Calculated properties

| Formula | Symmetry | Theory | Result |
|---|---|---|---|
| V6MoCr | #65 | DFT (r2SCAN) | average atomic basin volume of vanadium from Bader analysis 12.3 Å^3; average atomic basin volume of molybdenum from Bader analysis 18.9 Å^3; average atomic basin volume of chromium from Bader analysis 14.4 Å^3 |
| C2H10Cl2N2Pt | #128 | r2SCAN+rVV10 | average atomic basin volume of nitrogen from Bader analysis 10.5 Å^3; average atomic basin volume of hydrogen from Bader analysis 5.0 Å^3; average atomic basin volume of platinum from Bader analysis 18.4 Å^3; average atomic basin volume of carbon from Bader analysis 9.7 Å^3; average atomic basin volume of chlorine from Bader analysis 27.6 Å^3 |
| Zr6FeP2 | #189 | DFT (r2SCAN) | average atomic basin volume of zirconium from Bader analysis 16.8 Å^3; average atomic basin volume of iron from Bader analysis 20.9 Å^3; average atomic basin volume of phosphorus from Bader analysis 23.6 Å^3 |
| Ac2O2(O2) | #12 | DFT (r2SCAN) | average atomic basin volume of actinium from Bader analysis 22.0 Å^3; average atomic basin volume of oxygen from Bader analysis 14.8 Å^3 |
| RbHS2O7 | P21/c | DFT (r2SCAN) | average atomic basin volume of rubidium from Bader analysis 26.4 Å^3; average atomic basin volume of hydrogen from Bader analysis 1.3 Å^3; average atomic basin volume of sulfur from Bader analysis 3.9 Å^3; average atomic basin volume of oxygen from Bader analysis 17.6 Å^3 |
| Bi2OS2 | #72 | r2SCAN+rVV10 | average atomic basin volume of bismuth from Bader analysis 20.9 Å^3; average atomic basin volume of oxygen from Bader analysis 12.5 Å^3; average atomic basin volume of sulfur from Bader analysis 26.9 Å^3 |
| Li4NpO5 | #87 | r2SCAN+U | average atomic basin volume of lithium from Bader analysis 3.0 Å^3; average atomic basin volume of neptunium from Bader analysis 13.7 Å^3; average atomic basin volume of oxygen from Bader analysis 14.4 Å^3 |
| KAcCdSe3 | #11 | r2SCAN+rVV10 | average atomic basin volume of potassium from Bader analysis 22.6 Å^3; average atomic basin volume of cadmium from Bader analysis 21.0 Å^3; average atomic basin volume of actinium from Bader analysis 26.0 Å^3; average atomic basin volume of selenium from Bader analysis 41.2 Å^3 |
| Au8Zn2Sn | C2/m | DFT (r2SCAN) | average atomic basin volume of gold from Bader analysis 19.2 Å^3; average atomic basin volume of zinc from Bader analysis 11.0 Å^3; average atomic basin volume of tin from Bader analysis 17.6 Å^3 |
| Ba6Se3SCl2 | #12 | r2SCAN+rVV10 | average atomic basin volume of barium from Bader analysis 29.2 Å^3; average atomic basin volume of selenium from Bader analysis 41.4 Å^3; average atomic basin volume of sulfur from Bader analysis 37.7 Å^3; average atomic basin volume of chlorine from Bader analysis 33.5 Å^3 |
| Y6Fe2Sb | #71 | DFT (r2SCAN) | average atomic basin volume of yttrium from Bader analysis 22.3 Å^3; average atomic basin volume of iron from Bader analysis 29.2 Å^3; average atomic basin volume of antimony from Bader analysis 46.0 Å^3 |
| Sc3Mg3Rh2 | #189 | DFT (r2SCAN) | average atomic basin volume of scandium from Bader analysis 12.7 Å^3; average atomic basin volume of magnesium from Bader analysis 14.6 Å^3; average atomic basin volume of rhodium from Bader analysis 38.2 Å^3 |
| Nb3As | P42/n | DFT (r2SCAN) | average atomic basin volume of niobium from Bader analysis 16.7 Å^3; average atomic basin volume of arsenic from Bader analysis 19.4 Å^3 |
| Sc3ZrB8 | #191 | DFT (r2SCAN) | average atomic basin volume of scandium from Bader analysis 9.4 Å^3; average atomic basin volume of zirconium from Bader analysis 11.9 Å^3; average atomic basin volume of boron from Bader analysis 10.2 Å^3 |
| Ba6Ag2AuO | #14 | DFT (r2SCAN) | average atomic basin volume of barium from Bader analysis 35.3 Å^3; average atomic basin volume of silver from Bader analysis 51.1 Å^3; average atomic basin volume of gold from Bader analysis 43.2 Å^3; average atomic basin volume of oxygen from Bader analysis 18.6 Å^3 |
| 2H-VS2 | - | r2SCAN+rVV10 | average atomic basin volume of vanadium from Bader analysis 8.8 Å^3; average atomic basin volume of sulfur from Bader analysis 22.0 Å^3 |
| DyCo2Si2 | #139 | DFT (r2SCAN) | average atomic basin volume of dysprosium from Bader analysis 15.1 Å^3; average atomic basin volume of cobalt from Bader analysis 13.6 Å^3; average atomic basin volume of silicon from Bader analysis 14.8 Å^3 |
| IrCu6Zn10 | #162 | DFT (r2SCAN) | average atomic basin volume of iridium from Bader analysis 20.3 Å^3; average atomic basin volume of copper from Bader analysis 12.7 Å^3; average atomic basin volume of zinc from Bader analysis 12.7 Å^3 |
| Sc4GeTe4 | #12 | r2SCAN+rVV10 | average atomic basin volume of scandium from Bader analysis 11.8 Å^3; average atomic basin volume of germanium from Bader analysis 32.8 Å^3; average atomic basin volume of tellurium from Bader analysis 39.7 Å^3 |
| Na2BaCrO4 | #121 | r2SCAN+U | average atomic basin volume of sodium from Bader analysis 8.5 Å^3; average atomic basin volume of barium from Bader analysis 24.8 Å^3; average atomic basin volume of chromium from Bader analysis 8.3 Å^3; average atomic basin volume of oxygen from Bader analysis 17.1 Å^3 |
| TiNiRhIn | #119 | DFT (r2SCAN) | average atomic basin volume of titanium from Bader analysis 10.0 Å^3; average atomic basin volume of nickel from Bader analysis 14.2 Å^3; average atomic basin volume of rhodium from Bader analysis 19.1 Å^3; average atomic basin volume of indium from Bader analysis 15.9 Å^3 |
| Cr16SiC4 | #12 | DFT (r2SCAN) | average atomic basin volume of chromium from Bader analysis 10.8 Å^3; average atomic basin volume of silicon from Bader analysis 14.6 Å^3; average atomic basin volume of carbon from Bader analysis 9.9 Å^3 |
| K3AuSe13 | P2/c | r2SCAN+rVV10 | average atomic basin volume of potassium from Bader analysis 21.1 Å^3; average atomic basin volume of gold from Bader analysis 24.8 Å^3; average atomic basin volume of selenium from Bader analysis 30.8 Å^3 |
| C15 CuBe2 | - | DFT (r2SCAN) | average atomic basin volume of copper from Bader analysis 13.7 Å^3; average atomic basin volume of beryllium from Bader analysis 2.6 Å^3 |
| Hf6CrSb2 | #189 | DFT (r2SCAN) | average atomic basin volume of hafnium from Bader analysis 18.1 Å^3; average atomic basin volume of chromium from Bader analysis 21.0 Å^3; average atomic basin volume of antimony from Bader analysis 30.0 Å^3 |
| Tl2TeSe2 | C2/c | r2SCAN+rVV10 | average atomic basin volume of thallium from Bader analysis 29.2 Å^3; average atomic basin volume of tellurium from Bader analysis 34.1 Å^3; average atomic basin volume of selenium from Bader analysis 28.5 Å^3 |
| CeU4O10 | #166 | r2SCAN+U | average atomic basin volume of cerium from Bader analysis 16.1 Å^3; average atomic basin volume of uranium from Bader analysis 15.9 Å^3; average atomic basin volume of oxygen from Bader analysis 12.6 Å^3 |
| CaLaNi4Ge4 | #123 | DFT (r2SCAN) | average atomic basin volume of calcium from Bader analysis 13.3 Å^3; average atomic basin volume of lanthanum from Bader analysis 20.8 Å^3; average atomic basin volume of nickel from Bader analysis 14.5 Å^3; average atomic basin volume of germanium from Bader analysis 19.2 Å^3 |
| CuIn2F8 | #12 | r2SCAN+U | average atomic basin volume of copper from Bader analysis 9.0 Å^3; average atomic basin volume of indium from Bader analysis 10.8 Å^3; average atomic basin volume of fluorine from Bader analysis 13.5 Å^3 |
| KNaWO2F4 | P4/nmm | DFT (r2SCAN) | average atomic basin volume of potassium from Bader analysis 18.5 Å^3; average atomic basin volume of sodium from Bader analysis 8.3 Å^3; average atomic basin volume of tungsten from Bader analysis 8.7 Å^3; average atomic basin volume of oxygen from Bader analysis 18.3 Å^3; average atomic basin volume of fluorine from Bader analysis 15.5 Å^3 |
| Ti2Zn3Ga | #25 | DFT (r2SCAN) | average atomic basin volume of titanium from Bader analysis 11.8 Å^3; average atomic basin volume of zinc from Bader analysis 16.2 Å^3; average atomic basin volume of gallium from Bader analysis 17.8 Å^3 |
| Pd3Au2In4 | #12 | DFT (r2SCAN) | average atomic basin volume of palladium from Bader analysis 18.3 Å^3; average atomic basin volume of gold from Bader analysis 21.0 Å^3; average atomic basin volume of indium from Bader analysis 17.9 Å^3 |